With HSE06 on r2SCAN geometries, we obtain for an O atom (bonded to 4 Zn; 4.00 Å from the defect) at interstitial H (charge +1; as a hydroxyl; nearest metals Zn at 2.3 Å, Zn at 2.4 Å, In at 2.7 Å, Zn at 2.9 Å and Zn at 3.2 Å) in amorphous indium-zinc oxide (1:3 In:Zn) (remark: such values missed their lab check; a learned potential made the glass; includes a lasting rearrangement of the glass) a ¹⁷O quadrupole coupling constant (C_Q) of -1.82 MHz. With DFT-HSE06, we obtain for a silicon vacancy defect complexed with a zirconium-on-silicon substitution in alpha-quartz SiO2 (net magnetization 1 μB (q = +1), 0 μB (q = 0)) (remark: from an extrapolated curve; such barriers missed their lab check, and real ones can be far lower) an E_b,p (classical, CC diagram, q = 0 before capture) of 0.04 eV and an E_b (Marcus), hole capture, q = 0 of 0.06 eV. Calculations on In on Si's site near Si on Co's site in cubic CoSi2 [Fm-3m] with RPBE + defect scattering theory (remark: not checked against measurements) yield a specific residual resistivity (dilute limit) of 8.47 μΩ cm per at.%. With r2SCAN with HSE06 band edges, we obtain for Mn on Ti's site in tetragonal PbTiO3 [P4mm] (in the growth that favours it most, with chemical potentials relative to the elements of -2.02 eV for Mn and -5.74 eV for Ti) (remark: the defect may not keep this charge in a larger cell; not checked against measurements) a defect formation energy ΔH_D,q (q = +3, E_F = E_V) of 1.41 eV and a defect formation energy ΔH_D,q (q = +2, E_F = E_V) of 1.00 eV.